According to DFT (r2SCAN), Ti2NbGa [Cmcm, No. 63] (partner: TiN(001)) has an adhesion energy per unit area on TiN(001) from r2SCAN DFT of 1.81 J/m^2, a r2SCAN ratio of work of adhesion on TiN(001) to work of cohesion of 0.43 and an interfacial energy γ with the (001) surface of TiN calculated using the r2SCAN functional of 1.80 J/m^2.